orthorhombic ordered Mg₀.₅Cd₀.₅O (1 0 0) (space group Pmmn), 9.4 Å thin film | rVV10 (remark: doubtful: it includes the strain energy of another functional's geometry) | surface energy 1.76 J/m²
trigonal ZrNb₂WN₄ (11-20) (space group P3m1), 7.4 Å thin film | BLYP (remark: doubtful: it includes the strain energy of another functional's geometry) | surface energy 1.64 J/m²
orthorhombic MgRhIn₂ (0 0 1) (space group Cmcm), 8.4 Å thin film | LDA (remark: doubtful: it includes the strain energy of another functional's geometry) | surface energy 1.23 J/m²
tetragonal Ru₂AlSi (1 1 0) (space group P4/mmm), 6.2 Å thin film | HSE06 (remark: doubtful: it includes the strain energy of another functional's geometry) | surface energy 2.38 J/m²
Sc4ZrRh (space group C2/m), (110) surface, 9.4 Å film | BEEF-vdW (remark: doubtful: it includes the strain energy of another functional's geometry) | surface energy 1.52 J/m²
tetragonal ScPdAuAg (1 0 0) (space group I-4m2), 6.0 Å thin film | r2SCAN+D3(BJ) | surface energy 1.83 J/m²
tetragonal HfTi₂Ge₂ (1 0 1) (space group P4/mbm), 12.2 Å thin film | r2SCAN | surface energy 2.17 J/m²
hexagonal HfIrGe (11-20) (space group P6₃mc), 10.6 Å thin film | r2SCAN+SOC (remark: doubtful: it includes the strain energy of another functional's geometry) | surface energy 1.54 J/m²
tetragonal Rb₂PoCl₆ (1 0 1) (space group I4/m), 6.0 Å thin film | PBEsol | surface energy 0.05 J/m²
monoclinic TlZnCl₃ (0 0 1) (space group C2/m), 9.7 Å thin film | r2SCAN | surface energy 0.08 J/m²
PdAu2Sn2 (space group C2/c), (001) surface, 6.6 Å film | rev-vdW-DF2 (remark: doubtful: it includes the strain energy of another functional's geometry) | surface energy 0.75 J/m²
orthorhombic HfPt₂Cu (0 0 1) (space group Pmmn), 9.6 Å thin film | BEEF-vdW (remark: doubtful: it includes the strain energy of another functional's geometry) | surface energy 1.40 J/m²
hexagonal ordered Zr₀.₅Ti₀.₅B₂ (11-20) (space group P6/mmm), 6.2 Å thin film | HSE12s (remark: doubtful: it includes the strain energy of another functional's geometry) | surface energy 4.02 J/m²
PbSnS2 (space group Pmmn), (100) surface, 6.2 Å film | HSE06 (remark: doubtful: it includes the strain energy of another functional's geometry) | surface energy 0.49 J/m²
GdP5 (space group P21/m), (001) surface, 10.4 Å film | PBEsol (remark: doubtful: the cell's symmetry or starting geometry may have kept it from a lower structure) | surface energy 1.44 J/m²
tetragonal TiTaSb (0 0 1) (space group I4/mmm), 14.3 Å thin film | PBEsol | surface energy 0.91 J/m²
ScIrGa (space group Pnma), (100) surface, 6.3 Å film | r2SCAN | surface energy 1.57 J/m²
tetragonal BaCuAs (1 0 0) (space group I4₁md), 6.6 Å thin film | r2SCAN | surface energy 0.95 J/m²
trigonal TiMn₂O₆ (10-10) (space group P-31m), 12.4 Å thin film | PET-OMat-S (machine-learned potential) (remark: not the ground state) | surface energy 1.61 J/m²
Zr2CoGe2 (space group C2/m), (010) surface, 3.9 Å film | r2SCAN | surface energy 2.07 J/m²
cubic VMnRuCo (1 1 0) (space group F-43m), 4.1 Å thin film | LDA (remark: doubtful: it includes the strain energy of another functional's geometry) | surface energy 3.02 J/m²
monoclinic Pd₈CuIn₂ (1 0 0) (space group C2/m), 20.0 Å thin film | r2SCAN+SOC (remark: doubtful: it includes the strain energy of another functional's geometry) | surface energy 1.44 J/m²
tetragonal BaYIn₂ (1 1 0) (space group P4/mmm), 11.0 Å thin film | GAM (remark: doubtful: it includes the strain energy of another functional's geometry) | surface energy 0.66 J/m²
SrAl2Ge2O8 (space group P-3), (11-20) surface, 8.0 Å film | SevenNet-l3i5 (machine-learned potential) | surface energy 1.21 J/m²
tetragonal MgLaGa₂Al (1 0 0) (space group I-4m2), 4.3 Å thin film | PBEsol | surface energy 1.12 J/m²
V2MoO6 (space group P42/mnm), (001) surface, 8.2 Å film | HSE06 (remark: doubtful: it includes the strain energy of another functional's geometry) | surface energy 0.97 J/m²
tetragonal Y₂NiN₂ (0 0 1) (space group I4/mmm), 11.9 Å thin film | HSE06 (remark: doubtful: it includes the strain energy of another functional's geometry) | surface energy 1.58 J/m²
zircon-type ScAsO4 (space group I41/amd), (110) surface, 9.5 Å film | WC (remark: doubtful: it includes the strain energy of another functional's geometry) | surface energy 0.82 J/m²
monoclinic Sb₂Se₃ (0 1 0) (space group P2₁/m), 8.0 Å thin film | PET-OMat-S (machine-learned potential) | surface energy 0.16 J/m²
Cr (space group Pm-3n), (111) surface, 4.2 Å film | PBEsol (remark: doubtful) | surface energy 3.90 J/m²; vs experiment: Cr (bcc, Im-3m): mean surface energy = 2.32 J/m² (value for 0 K)
BaMg2PtAu (space group I4mm), (100) surface, 6.6 Å film | vdW-DF3-opt1 (remark: doubtful: it includes the strain energy of another functional's geometry) | surface energy 0.94 J/m²
tetragonal Rh₂CoSn (1 0 0) (space group I4/mmm), 4.0 Å thin film | PBEsol+SOC | surface energy 1.90 J/m²